MoRu2Zn in No. 225, pressure: 10 GPa / LDA / atomic volume 13.0 Å3/atom
AuAlS2 in No. 166 / r2SCAN0 / theoretical Eg 3.46 eV
Y2ZrN3 in No. 164, pressure: 4 GPa / HSE06 / atomic volume 13.2 Å3/atom
SrMgIrGa in No. 160, in the unit cell of SrMgNiGa / PBEsol / resistivity ρ at 300 K 37.1 μΩ-cm
RbAg3Se2 in No. 164 / PET-MAD-S 1.6 (machine-learned potential) / K0 16 GPa
Sr2Nb2O7 in C2/m / r²SCAN / wavenumber of the lowest-lying optical phonon at the Brillouin zone centre (negative if imaginary) 85.75 cm^-1
NaSbS2 in No. 6 / PBEsol / wavenumber of the lowest-lying optical phonon at the Brillouin zone centre (negative if imaginary) 85.93 cm^-1
Sr6S5Se in No. 12 / RS-DDH / theoretical Eg 3.95 eV
Ti3FeRh2 in No. 123 / PET-OMat-S (machine-learned potential) / wavenumber of the lowest-lying optical phonon at the Brillouin zone centre (negative if imaginary) 64.14 cm^-1
ScTa3Nb4 in No. 123 / PET-OMat-S (machine-learned potential) / elastic stiffness c44 12.77 GPa / Hill-averaged Poisson ratio 0.440 / longitudinal acoustic velocity (polycrystalline average) 3.970 km s⁻¹ / isotropic aggregate VS 1.296 km s⁻¹ / Debye characteristic temperature from elastic data 165.3 K
HfTeH2 in R3m / PET-MAD-S 1.6 (machine-learned potential) / formation enthalpy -0.57 eV per atom
Ca2Ta2O7 in Fd-3m, at 2.5 GPa / PBEsol (remark: without LO-TO splitting) / top zone-centre optical mode 913 cm^-1
La2ZnIn3 in No. 8 / PBEsol / average distance from the La site to its first coordination shell 3.538 Å
Cu2CdGeSe3Te in No. 8 / r²SCAN / formation enthalpy -0.36 eV per atom
HfPdNiAl in P63mc / r²SCAN / lattice parameter along the a axis 4.160 Å / c-axis lattice parameter 8.299 Å / ρ 9.895 g/cm3 / average nearest-neighbour interatomic distance 2.562 Å
MgZnSn2As4 in No. 82 / GW (G₀W₀@r2SCAN) / theoretical Eg 0.97 eV